formula  case  functional  result
Ag_4 cluster on monolayer MoSe₂  most favorable stacked or standing-up configuration  r²SCAN+rVV10  closest Ag···Ag contact within the cluster 2.62 Å; shortest distance to a surface Se atom 2.61 Å; net Bader charge of the cluster 0.32 e; ms of the cluster (Hirshfeld, net) 0.0 μB; adhesion energy relative to the free cluster frozen in its supported geometry (positive = bound) 2.01 eV
cluster of 4 Ag atoms on a single layer of 1T-SnS₂  most favorable stacked or standing-up configuration  r²SCAN+rVV10  closest Ag···Ag contact within the cluster 2.68 Å; shortest distance to a surface S atom 2.59 Å; net Bader charge of the cluster 1.05 e; ms of the cluster (Hirshfeld, net) 0.0 μB; adhesion energy relative to the free cluster frozen in its supported geometry (positive = bound) 4.05 eV
cluster of 5 Ag atoms on W(110) precovered with 0.5 ML of O at threefold sites in a (2×1) pattern  most favorable stacked or standing-up configuration  r²SCAN+rVV10  closest Ag···Ag contact within the cluster 2.67 Å; shortest distance to a surface W atom 2.81 Å; net Bader charge of the cluster -0.16 e; ms of the cluster (Hirshfeld, net) 0.0 μB; adhesion energy relative to the free cluster frozen in its supported geometry (positive = bound) 5.68 eV
6-atom Ag cluster on bare CoSi₂(111), ending in a Si-Co-Si trilayer  most favorable stacked or standing-up configuration  r²SCAN+rVV10  closest Ag···Ag contact within the cluster 2.76 Å; shortest distance to a surface Si atom 2.54 Å; net Bader charge of the cluster 0.03 e; ms of the cluster (Hirshfeld, net) 0.0 μB; adhesion energy relative to the free cluster frozen in its supported geometry (positive = bound) 9.59 eV